DFT results

Formula, Theory, Remark, Result
Ta diffusion along the Σ3 (111)[1-10] symmetric tilt grain boundary in fcc Cu, RPBE, the same calculation in r2SCAN missed its lab check, "relative energy of substitutional Ta, referenced to the most stable Ta state there 0.00 eV; E(Ta_Cu + V_Cu pair) − E(most stable Ta state there) 0.92 eV"
Ta diffusion along the Σ7 (21-30)[0001] symmetric tilt grain boundary in hcp Ru, RPBE, the same calculation in r2SCAN missed its lab check, "relative energy of substitutional Ta, referenced to the most stable Ta state there 0.00 eV; E(Ta_Ru + V_Ru pair) − E(most stable Ta state there) 1.23 eV; energy difference between the Ta interstitial or interstitialcy and the most stable state of Ta there 1.07 eV"